Simulation summary

| Compound | Space group | Case | Functional | Remark | Result |
|---|---|---|---|---|---|
| molysite (FeCl3) | R-3, No. 148 | (10-14) slab, outermost layer FeCl2, subsurface Cl | r²SCAN+U+rVV10 | - | surface energy 0.26 J/m2 |
| ZrNiBi | Cmcm | - | r²SCAN+rVV10 | - | nearest neighbours (Ni–Ni) 2.44 Å; nearest neighbours (Zr–Ni) 2.68 Å; nearest neighbours (Ni–Bi) 2.72 Å |
| Ga2Si2O7 | P21/c, No. 14 | Sn substituting for Ga | r²SCAN with HSE06 band edges | - | transition level above valence band (+1/0) 4.43 eV; transition level below conduction band (+1/0) 1.40 eV; transition level above valence band (0/-1) 4.47 eV; transition level below conduction band (0/-1) 1.36 eV |
| YPtP | P-6m2, No. 187 | neutral missing Pt atom, Pt-rich conditions | r2SCAN | - | formation energy 1.88 eV |
| 2H-CuScO2 | P63/mmc | Sc vacancy, in the growth that favours it most | r²SCAN with HSE06 band edges | further charges may be stable | formation energy with Fermi level at valence band top (charge -2) 5.79 eV; formation energy with Fermi level at valence band top (charge -3) 6.82 eV |
| Mg2CdZnSe4 | I-42m | (110) surface, ending in Se over 2 Mg, from the bulk band edges | HSE06 | - | electron affinity 3.72 eV |
| Mg(NO3)2 | Pa-3, No. 205 | (111) slab, outermost layer 3 O, subsurface N3O3, from the bulk band edges | HSE06 | - | electron affinity 3.52 eV |
| Lu2BiO2 | I4/mmm, No. 139 | neutral missing Bi atom, Bi-rich conditions | r2SCAN | - | unrelaxed formation energy 1.61 eV |
| Sr(AsF6)F | P-1, No. 2 | (001) slab, outermost layer F, subsurface F | r2SCAN | - | tensile surface stress averaged over directions 0.6 N/m |
| Zn0.943Pb0.057Te | F-43m, No. 216 | statistically disordered mixed crystal | r²SCAN+rVV10 | - | mean nearest neighbour distances (Zn–Te) 2.64 Å; mean nearest neighbour distances (Pb–Te) 3.05 Å |
| In2Se3 | Imm2, No. 44 | Dy substituting for In | HSE06 | 4f levels left out | transition level above valence band (+1/0) 0.01 eV; transition level below conduction band (+1/0) 1.13 eV |
| CsMnI3 | P63/mmc, No. 194 | (10-10) slab, outermost layer CsI, subsurface 2 I, from the bulk band edges | r²SCAN+U+rVV10 | - | electron affinity 2.03 eV |
| SrCoGe2O6 | C2/c, No. 15 | (110) slab, outermost layer O, subsurface CoO | r²SCAN+U | - | tensile surface stress averaged over directions 0.9 N/m |
| Ta3Si2 | P4/mbm, No. 127 | (110) slab, outermost layer Ta2Si2, subsurface Si and, on the other side, outermost layer Si, subsurface Ta | r2SCAN | - | mean surface energy 2.50 J/m²; mean tensile surface stress averaged over directions 2.3 N/m |
| GeSe2 | Fdd2, No. 43 | missing Ge atom, at (0, 0, 0), Wyckoff 8a | r²SCAN+rVV10 with HSE06 band edges | further charges may be stable; From another starting structure this defect rearranged the whole cell, so a lower form exists, its energies are upper limits, and its levels may be wrong | unpaired electrons (charge +2) 0.00; unpaired electrons (charge +1) 1; unpaired electrons (charge 0) 0.00; unpaired electrons (charge -2) 0.00 |
| Sc3Te4 | C2/m, No. 12 | (20-1) slab, outermost layer Te, subsurface Sc | r²SCAN+rVV10 | - | work function 4.11 eV |